In2Al in I4/mcm by rMS-RPBEl -> density of electronic states g(E) within roughly 0.2 eV on either side of the Fermi level 0.411 states/eV per atom